| compound | theory | result |
|---|---|---|
| Sc in place of one Al atom 2.2 Å below the Al/Ir-terminated IrAl(110) surface | rev-vdW-DF2 | h_Sc above the clean-surface top atomic plane -2.18 angstrom; Sc displacement from the ideal lattice site 0.07 angstrom; shortest d(Sc–Ir) 2.58 angstrom; shortest d(Sc–Al) 2.97 angstrom; AIM atomic charge q_Sc 1.46 e; Δr_max (host atoms) 0.15 angstrom |
| single Sc_Al defect 1.1 Å beneath the Al-terminated Al3Ti(110) surface | rev-vdW-DF2 | h_Sc above the clean-surface top atomic plane -1.22 angstrom; Sc displacement from the ideal lattice site 0.12 angstrom; shortest d(Sc–Ti) 2.77 angstrom; shortest d(Sc–Al) 2.85 angstrom; AIM atomic charge q_Sc 1.04 e; Δr_max (host atoms) 0.09 angstrom |